Computed values

At the r2SCAN level, a (100)-oriented ZnGdAsO surface in P4/nmm (3.9 Å film) shows an electron affinity (EA) of 3.1 eV.

At the r2SCAN level, a (010)-oriented SnPb4Se2Te3 surface in C2/m (4.4 Å film) shows an electron affinity (EA) of 3.4 eV.

According to AM05, a (11-20)-oriented YLaAsSb surface in R3m (4.3 Å film) has an electron affinity (EA) of 3.0 eV.

According to LDA, a (010)-oriented ZnHg4CdS6 surface in Cm (12.2 Å film) has an electron affinity (EA) of 5.1 eV.

According to HSE06, a (001)-oriented Ta2CuO6 surface in P-1 (17.8 Å film) (remark: not the ground state) has an electron affinity (EA) of 2.8 eV.

According to PBEsol, a (11-20)-oriented TlCsO2 surface in R-3m (7.1 Å film) has an electron affinity (EA) of 2.7 eV.

According to HISS, the point defect Re_Mn in a sheet of Mn2MgO8 (1 in 6) (remark: doubtful) has an electron affinity (EA) of 6.5 eV.

At the rev-vdW-DF2 level, a (010)-oriented Ca5SrS6 surface in C2/m (12.1 Å film) shows an electron affinity (EA) of 2.8 eV.

According to PBEsol, a neutral Zr vacancy in a sheet of HfZrSSe3 (48-atom cell) (remark: doubtful) has an electron affinity (EA) of 5.0 eV.

According to r2SCAN+rVV10, a (010)-oriented ordered In0.8Ga0.2P0.2As0.8 surface in Cm (6.3 Å film) has an electron affinity (EA) of 4.5 eV.

According to PBEsol, the (100) surface of BeZnSe2 in Pmn21 (9.5 Å film) has an electron affinity (EA) of 3.6 eV.

According to r2SCAN, a (110)-oriented TaN surface in I41md (5.1 Å film) has an electron affinity (EA) of 2.8 eV.